NbRhGa in P6_3/mmc / r2SCAN / reflectivity at 450 nm: 62 % / reflectivity at 550 nm: 61 % / reflectivity at 633 nm: 58 % / reflectivity at 650 nm: 59 %